First-principles data

Compound	Case	Theory	Distance from Pt to N (the 4 nearest N) [Å]	Stretching force constant between Pt and N (the 4 nearest N) [eV/Å²]
α-gallium(III) nitride	Pt_{Ga}, uncharged, 3 unpaired e⁻	DFT (r2SCAN)	2.11	6.3